Computed values

Within EAM (force field), MoPt2Ni (P4/mmm) is found to have a shear modulus (VRH average) of 39.36 GPa, a modulus of elasticity (Hill average) of 110.4 GPa, an elastic tensor component C11 of 290.7 GPa, an elastic tensor component C12 of 133.5 GPa, an elastic tensor component C13 of 181.0 GPa and an elastic tensor component C33 of 180.5 GPa.

Within PET-MAD-S 1.6 (machine-learned potential), trigonal W4Nb2C3Si3 (No. 156) is found to have a shear modulus (VRH average) of 118.2 GPa, a modulus of elasticity (Hill average) of 303.6 GPa, an elastic tensor component C11 of 342.3 GPa, an elastic tensor component C12 of 154.3 GPa, an elastic tensor component C13 of 184.9 GPa and an elastic tensor component C33 of 390.6 GPa.

cubic Ba2HgGe (No. 225) was studied in PET-OMAD-S (machine-learned potential), where its shear modulus (VRH average) equals 18.44 GPa, its modulus of elasticity (Hill average) equals 46.12 GPa, its elastic tensor component C11 equals 55.08 GPa, its elastic tensor component C12 equals 18.71 GPa, its elastic tensor component C44 equals 18.60 GPa and its ν_H equals 0.251.

WRuIrRh (Pmmm) was studied in SevenNet-0 (machine-learned potential), where its shear modulus (VRH average) equals 95.13 GPa, its modulus of elasticity (Hill average) equals 257.4 GPa, its ν_H equals 0.353, its polycrystalline longitudinal elastic wave velocity v_l equals 5.040 km s⁻¹, its S-wave velocity of the polycrystalline material equals 2.402 km s⁻¹ and its θ_D from elastic constants equals 329.1 K.

InGa4P2As3 (R3m) was studied in GFN1-xTB (tight binding), where its shear modulus (VRH average) equals 30.82 GPa, its modulus of elasticity (Hill average) equals 79.67 GPa, its elastic tensor component C11 equals 109.5 GPa, its elastic tensor component C12 equals 43.18 GPa, its elastic tensor component C13 equals 37.20 GPa and its elastic tensor component C33 equals 122.8 GPa.

rhombohedral Sb3GaS3Se3 (No. 146) was studied in SevenNet-l3i5 (machine-learned potential) (remark: doubtful: it relaxed to a cell whose proportions differ from the given one's by over 8%), where its shear modulus (VRH average) equals 4.00 GPa, its modulus of elasticity (Hill average) equals 11.15 GPa, its elastic tensor component C11 equals 41.72 GPa, its elastic tensor component C12 equals 24.24 GPa, its elastic tensor component C13 equals 13.25 GPa and its elastic tensor component C33 equals 13.08 GPa.

Within DFT-PBEsol, orthorhombic Ga2BiPO8 (No. 65) is found to have a shear modulus (VRH average) of 96.55 GPa, a modulus of elasticity (Hill average) of 247.6 GPa, a ν_H of 0.282, a polycrystalline longitudinal elastic wave velocity v_l of 6.775 km s⁻¹, a S-wave velocity of the polycrystalline material of 3.731 km s⁻¹ and a θ_D from elastic constants of 572.3 K.

Within GFN1-xTB (tight binding), trigonal Ga5AlP4As2 (No. 156) is found to have a shear modulus (VRH average) of 30.39 GPa, a modulus of elasticity (Hill average) of 77.51 GPa, an elastic tensor component C11 of 89.66 GPa, an elastic tensor component C12 of 33.12 GPa, an elastic tensor component C13 of 34.84 GPa and an elastic tensor component C33 of 144.8 GPa.

Within DFT-PBEsol, orthorhombic RbKBr2F2 (No. 63) is found to have a shear modulus (VRH average) of 7.91 GPa, a modulus of elasticity (Hill average) of 21.21 GPa, a maximum zone-centre phonon frequency ω_max of the modelled cell of 302.0 cm-1, a mixing energy relative to KBrF and RbBrF in the I4/mmm structure of 4.182 meV per atom, a ν_H of 0.341 and a polycrystalline longitudinal elastic wave velocity v_l of 3.029 km s⁻¹.

orthorhombic MgZnHfO4 (No. 74) was studied in DFT-PBEsol, where its shear modulus (VRH average) equals 72.40 GPa, its modulus of elasticity (Hill average) equals 187.2 GPa, its ν_H equals 0.293, its polycrystalline longitudinal elastic wave velocity v_l equals 6.025 km s⁻¹ and its S-wave velocity of the polycrystalline material equals 3.262 km s⁻¹.

Within PET-OMat-S (machine-learned potential), orthorhombic EuMg2Ag (No. 63) is found to have a shear modulus (VRH average) of 17.21 GPa, a modulus of elasticity (Hill average) of 44.29 GPa, a maximum zone-centre phonon frequency ω_max of the modelled cell of 220.6 cm-1, a ν_H of 0.286, a polycrystalline longitudinal elastic wave velocity v_l of 3.401 km s⁻¹ and a S-wave velocity of the polycrystalline material of 1.860 km s⁻¹.

Within DFT-PBEsol, monoclinic Te3SeO8 (No. 5) is found to have a shear modulus (VRH average) of 22.85 GPa, a modulus of elasticity (Hill average) of 57.12 GPa, a maximum zone-centre phonon frequency ω_max of the modelled cell of 768.3 cm-1, a ν_H of 0.250, a polycrystalline longitudinal elastic wave velocity v_l of 3.478 km s⁻¹ and a S-wave velocity of the polycrystalline material of 2.008 km s⁻¹.

monoclinic K2Ag2ZrSe4 (No. 12) was studied in DFT-PBEsol, where its shear modulus (VRH average) equals 19.67 GPa, its modulus of elasticity (Hill average) equals 50.05 GPa, its ν_H equals 0.272, its polycrystalline longitudinal elastic wave velocity v_l equals 3.453 km s⁻¹, its S-wave velocity of the polycrystalline material equals 1.932 km s⁻¹ and its θ_D from elastic constants equals 220.3 K.

Within PET-OMat-S (machine-learned potential), orthorhombic Zr2AlSiGe (No. 44) is found to have a shear modulus (VRH average) of 61.78 GPa, a modulus of elasticity (Hill average) of 158.0 GPa, a ν_H of 0.279, a polycrystalline longitudinal elastic wave velocity v_l of 5.913 km s⁻¹, a S-wave velocity of the polycrystalline material of 3.275 km s⁻¹ and a θ_D from elastic constants of 415.4 K.

Within DFT-PBEsol, rhombohedral CdInGaSiO6 (No. 146) is found to have a shear modulus (VRH average) of 69.54 GPa, a modulus of elasticity (Hill average) of 185.7 GPa, an elastic tensor component C11 of 332.5 GPa, an elastic tensor component C12 of 164.2 GPa, an elastic tensor component C13 of 109.8 GPa and an elastic tensor component C33 of 275.3 GPa.

Within HSE06+D3(BJ), triclinic Au2AsPSe8 (No. 1) is found to have a shear modulus (VRH average) of 10.24 GPa, a modulus of elasticity (Hill average) of 26.22 GPa, a maximum zone-centre phonon frequency ω_max of the modelled cell of 486.4 cm-1, a mixing energy relative to AuPSe4 and AuAsSe4 in the P-1 structure of 0.131 meV per atom and a ν_H of 0.280.